First-principles data

Formula; Symmetry; Case; Method; Calculated band gap [eV]
HfCrIr6; P4/mmm; on the lattice of HfCrPt6; PBEsol; 0.0